Simulation summary

slab model of the orthorhombic Pca21 ZrO2 (010) surface (free-standing, 2 cation layers), polar direction c, at the film's own equilibrium in-plane lattice, areas of the bulk-truncated cell, no surface passivation | LDA on r2SCAN+rVV10 geometries (remark: not checked against measurements) | energy of the uncleaved crystal above the bulk monoclinic phase (space group P21/c) 40.1 meV per cation
O_i in amorphous Ga2O3, site optimized at q = 0 to a peroxide unit, with Ga neighbors 2.07 and 2.08 Å from one O and 1.92 and 1.96 Å from the other | HSE06 (remark: a learned potential made the glass; not checked against measurements, and a related check on crystals missed; a single hole may be bound too weakly; one site in one model) | correlation energy U -0.76 eV
a regular C-C bond near the interface of SiO2 on the polar faces of 4H-SiC (model 4), 1.1 Å into the 4H-SiC from interface 1, the Si face, (0001), of 4H-SiC against SiO2, total charge 0, reaction: C-C + HCl → C-Cl + H-C | HSE06 (remark: one path at one site in one model; more than one step, with one saddle converged; not checked against measurements) | relative energy of the transition state (zero: separated neutral site and HCl gas molecule) 5.60 eV
Au interstitial in a-As2Se3, defect charge +3, energetically preferred site of each cell, arithmetic mean over cells | r2SCAN (remark: a learned potential made the glass; the guest binds to a flaw of the glass in some cells) | net Bader charge of Au 0.03 e | M_tot 0 μ_B
wurtzite BeO, B_i defect | r2SCAN (remark: the spin is unsure; a lower state may be missing; the guest may have taken a host atom's site) | number of unpaired electrons in the +3 charge state 0.0
4H-CSi (No. 186), diffusion of interstitial vanadium, path: the lowest for long-range travel within one plane, charge +2 | r2SCAN (remark: the supercell may bias an open shell's anisotropy; not checked against measurements) | minimum eigenvalue of ΔP_ij = P_ij(saddle) − ⟨P_ij(ground state)⟩, averaged over orientations, P being the elastic dipole tensor (positive for expansion) -7.2 eV | intermediate principal value of the saddle-point elastic dipole tensor relative to the orientation-averaged ground state (positive = expansive) 3.0 eV | largest principal value of the saddle-point elastic dipole tensor relative to the orientationally averaged ground-state dipole tensor (positive for lattice expansion) 24.3 eV
gas-phase dissociation Mg(NHMe)2 → Mg(NHMe) + NHMe | B2GP-PLYP-D3(BJ)//ωB97X-D3(BJ) (remark: not checked against measurements) | bond strength (BDE, 0 K) 3.13 eV
HfZrO4 (hafnium zirconium oxide) (No. 7), Al_Zr defect, polar orthorhombic phase, Hf and Zr in alternate (001) planes, charge +1, spin 1, about C1 symmetry, nucleus: Al with 6 O at 1.90 to 2.03 Å, part of the defect, 1.95 Å from the atom with the most spin | PBEsol on HSE06 geometries (remark: a lower, rearranged state exists; the isotropic part lacks core polarization) | isotropic hyperfine parameter a for ²⁷Al -17.7 MHz | ²⁷Al dipolar hyperfine coupling b (A_∥ = a_iso + 2b) -0.18 MHz
c-Si, Ti_Si defect | HSE06 (remark: this method missed its lab check) | only stable charge state 0.00 e
an isolated pair of neutral Na and Zr atoms, lowest electronic state found, head-on collision, by centre-of-mass energy | scalar-relativistic CCSD(T) (remark: not checked against measurements; less sure, as one determinant describes the pair poorly) | minimum interatomic separation R_min in a collision at 1 eV 2.217 Å | minimum interatomic separation R_min in a collision at 3 eV 1.910 Å
free-standing (01-11) film of 6 cation layers cut from hexagonal (P-3m1) La2O3, Miller indices referred to a 3.9 × 3.9 × 6.1 Å cell, clean surface | LDA on r2SCAN+rVV10 geometries (remark: not checked against measurements) | E_surf (mean of both faces) 0.9 J/m^2 | energy relative to the bulk hexagonal (P-3m1) phase 243.4 meV per cation | absolute electrostatic potential energy difference between the vacuum regions on either side of the slab 0.00 eV
CHCHO* → C2H2* + O* on Pt(111) | rev-vdW-DF2 (remark: this method missed its lab check) | E_TS − E_IS, with the adsorbed reactant as initial state 1.71 eV